formula	space group	system	theory	result
CrIrCo	P21/m	-	r²SCAN	mean atomic volume 12 A^3/atom
trigonal TiNbC	P3m1	(1+1) SL	HSE	formation energy -0.7 eV per atom